## TiSi2 (Cmcm), K on Ti's site, rich limits set by the pure elements or spontaneous vacancies, ignoring other compounds
r²SCAN results
remark: not checked against measurements
heat of solution of bulk potassium at the Ti-rich limit: 6.08 eV
heat of solution of bulk potassium at the Si-rich limit: 4.67 eV

## TaN (P-6m2), N-site Fe (Fe_N), chemical potentials bounded by the elemental phases or spontaneous vacancy formation, competing compounds not considered
RPBE on r2SCAN geometries results
remark: not checked against measurements; may not be converged with the cell's size
heat of solution of bulk iron at the Ta-rich limit: 6.36 eV
heat of solution of bulk iron at the N-rich limit: 8.25 eV

## Ni3Si (Pm-3m), Si-site Ir (Ir_Si)
PBEsol on r2SCAN geometries results
remark: not checked against measurements
Ir impurity formation energy, referenced to bulk Ir and bulk Si: 3.20 eV

## a-MgAl2O4, one N2 molecule, lowest-energy solute site in one amorphous cell, centred 1.59 Å from the nearest atom of the solute-free host, minimum solute–host separation r(N–Mg) = 2.27 Å
rev-vdW-DF2 on r2SCAN+rVV10 geometries results
remark: not checked against measurements; a learned potential made the glass; bonds of the glass change
solution energy (relative to the free gas, negative if bound): 1.02 eV

## V (Im-3m), B in an interstitial position (B_i), lowest-energy site, B coordinated by 6 V, B from B2H6 with H2 released
r²SCAN results
remark: this method missed its lab check on heats of solution; run without spin, though r2SCAN would give the crystal moments
energy of solution ΔE_sol (ZPE not included): 0.16 eV
zero-point-corrected energy of solution ΔE_sol: -0.17 eV

## TiSi (Pnma), Ti-site Ir (Ir_Ti), chemical potentials bounded by the elemental phases or spontaneous vacancy formation, competing compounds not considered
optB86b-vdW on r2SCAN geometries results
remark: not checked against measurements
heat of solution of bulk iridium at the Ti-rich limit: 1.80 eV
heat of solution of bulk iridium at the Si-rich limit: 0.25 eV

## interstitial Pt atom in fluorinated silicate glass (SiOF) containing 7% F, total charge -1, E_F halfway between the band edges, sample mean over cells with the metal at each cell's lowest-energy site
r²SCAN results
remark: not checked against measurements; the glass is a bond-switching model
E_sol (ref. bulk Pt): 5.29 eV
incorporation energy relative to an isolated Pt atom: -0.37 eV

## Ta2C (P-3m1), O at a vacancy trap on the Ta sublattice, V_Ta-trapped O, 5 Ta/1 C coordination, host C relaxed away from lattice sites, V_Ta formation counted, O delivered by H2O with H2 evolved, pure Ta reference
RPBE on rescaled r2SCAN geometries results
remark: not checked against measurements
energy of solution ΔE_sol (ZPE not included): 4.37 eV
ZPE-corrected solution energy (ZPE from r2SCAN): 4.16 eV

## Mo3Si (Pm-3n), Mn on Si's site
r²SCAN results
remark: not checked against measurements
Mn impurity formation energy, referenced to bulk Mn and bulk Si: 1.40 eV

## Os (P6_3/mmc), substitutional Be dopant (Be_Os)
RPBE on r2SCAN geometries results
remark: not checked against measurements
solution energy of Be relative to bulk Be: 0.90 eV

## TaB2 (P6/mmm), B-site Be (Be_B)
PBEsol on r2SCAN geometries results
remark: not checked against measurements
Be impurity formation energy, referenced to bulk Be and bulk B: -0.17 eV

## Ta2N (P-31m), Ta-site Y (Y_Ta)
optB86b-vdW on r2SCAN geometries results
remark: not checked against measurements
Y impurity formation energy, referenced to bulk Y and bulk Ta: 0.40 eV

## Sn atom dissolved interstitially in amorphous Hf41Si11N48, seeded in the largest open-volume sites and relaxed, site-averaged
r²SCAN results
remark: not checked against measurements; a learned potential made the glass
E_sol (ref. bulk Sn): 1.42 eV

## a-GeSe, one Ar atom, lowest-energy solute site in one amorphous cell, centred 2.75 Å from the nearest atom of the solute-free host, minimum solute–host separation r(Ar–Ge) = 3.24 Å
r2SCAN+rVV10 results
remark: not checked against measurements; a learned potential made the glass
solution energy (relative to the free gas, negative if bound): 0.30 eV
ZPE correction to the solution energy: 0.02 eV

## IrO2 (P42/mnm), interstitial S, most stable site, S takes a site of O and pushes that atom out, S next to 1 O, host O displaced off the lattice sites, S taken from S2 gas
RPBE on rescaled r2SCAN geometries results
remark: not checked against measurements
energy of solution ΔE_sol (ZPE not included): 3.87 eV
ZPE-corrected solution energy (ZPE from r2SCAN): 3.95 eV

## RuSi (Pm-3m), Ru-site Mn (Mn_Ru), chemical potentials bounded by the elemental phases or spontaneous vacancy formation, competing compounds not considered
PBEsol on r2SCAN geometries results
remark: not checked against measurements
heat of solution of bulk manganese at the Ru-rich limit: -0.17 eV
heat of solution of bulk manganese at the Si-rich limit: -1.10 eV

## HfN (Fm-3m), K on Hf's site, rich limits set by the pure elements or spontaneous vacancies, ignoring other compounds
optB86b-vdW on r2SCAN geometries results
remark: not checked against measurements
heat of solution of bulk potassium at the Hf-rich limit: 3.52 eV
heat of solution of bulk potassium at the N-rich limit: 1.86 eV

## Rh atom dissolved interstitially in amorphous ZrO2, total charge +1, E_F halfway between the band edges, sample mean over cells with the metal at each cell's lowest-energy site
r2SCAN+rVV10 on r2SCAN geometries results
remark: not checked against measurements; a learned potential made the glass
E_sol (ref. bulk Rh): 1.37 eV
incorporation energy relative to an isolated Rh atom: -4.42 eV

## IrSi (Pnma), Si-site Cr (Cr_Si)
optB86b-vdW on r2SCAN geometries results
remark: not checked against measurements
Cr impurity formation energy, referenced to bulk Cr and bulk Si: 2.45 eV

## Sn atom dissolved interstitially in amorphous WSi2, seeded in the largest open-volume sites and relaxed, site-averaged
PBEsol on r2SCAN geometries results
remark: not checked against measurements; a learned potential made the glass
E_sol (ref. bulk Sn): 1.01 eV

## Pd atom dissolved interstitially in amorphous W50Si20N30, seeded in the largest open-volume sites and relaxed, site-averaged
RPBE on r2SCAN geometries results
remark: not checked against measurements; a learned potential made the glass
E_sol (ref. bulk Pd): 0.12 eV

## La atom dissolved interstitially in amorphous HfO2, total charge +3, E_F halfway between the band edges, sample mean over cells with the metal at each cell's lowest-energy site
PBEsol on r2SCAN geometries results
remark: not checked against measurements; a learned potential made the glass
E_sol (ref. bulk La): -4.24 eV
incorporation energy relative to an isolated La atom: -8.98 eV

## RuTi (Pm-3m), Ti-site Ta (Ta_Ti), chemical potentials bounded by the elemental phases or spontaneous vacancy formation, competing compounds not considered
RPBE on r2SCAN geometries results
remark: not checked against measurements
heat of solution of bulk tantalum at the Ru-rich limit: -0.93 eV
heat of solution of bulk tantalum at the Ti-rich limit: 0.56 eV

## one extra Co atom in carbon-doped silicon oxide (SiCOH) with a 1:3 methyl-to-Si ratio, for q = 0, averaged over cells with only the lowest-energy site of each counted
r²SCAN results
remark: not checked against measurements; the glass is a bond-switching model
E_sol (ref. bulk Co): 3.50 eV
incorporation energy relative to an isolated Co atom: -1.13 eV